TiNiSi in #216 by DFT-PBE -> compression modulus 157 GPa
TlAsF6 in R-3 by DFT-PBEsol -> average electron effective mass 1.01 m_e